DFT results

formula	case	theory	remark	energy relative to the wurtzite phase [meV per formula unit]
zinc-blende-type GaN alloyed with Zn and Mo at cation fractions of 12.5% and 4.17%, respectively	stress-free, one quasi-random Ga40Zn6Mo2N48 cell	DFT (PBEsol)	not checked against measurements	2.1
rock salt Zn0.67Mg0.33O with uncompensated vacancies on 6.25% of the O sites	stress-free, one quasi-random Zn32Mg16O45 cell	DFT (PBEsol)	the same calculation in r2SCAN+rVV10 missed its lab check	95.4
zinc-blende-type GaN alloyed with Zn and Ti at cation fractions of 25% and 25%, respectively	stress-free, one quasi-random Ga24Zn12Ti12N48 cell	r2SCAN+rVV10	not checked against measurements	22.7
Cr-substituted AlN in the layered hexagonal phase, kept flat, with Cr at 41.7% cation-site occupancy	stress-free, one quasi-random Al28Cr20N48 cell	DFT-LDA	not checked against measurements; an electronic state is unsure; a structure has almost no gap, so the k-mesh may be too coarse; a structure wasn't relaxed in its final electronic state; sensitive to the k-mesh or electronic state	-67.4
rock salt Al0.67Sc0.33N with O on 6.25% of the anion sites and compensating vacancies on 2.08% of the cation sites	stress-free, one quasi-random Al31Sc16N45O3 cell	DFT (PBEsol)	the same calculation in r2SCAN+rVV10 missed its lab check	22.0
zinc blende Zn0.67Mg0.33O with Be on 16.7% of the cation sites	stress-free, one quasi-random Zn24Mg16Be8O48 cell	DFT (PBEsol)	not checked against measurements	22.2
zinc blende Al0.75Sc0.25N with Ga on 16.7% of the cation sites	stress-free, one quasi-random Al28Sc12Ga8N48 cell	DFT-LDA	not checked against measurements	85.1
zincblende Al0.75Sc0.25N containing substitutional Zn (2.08 at.%, cation basis) and O (2.08 at.%, anion basis)	stress-free, one quasi-random Al35Sc12ZnN47O cell	r2SCAN+rVV10	not checked against measurements	99.2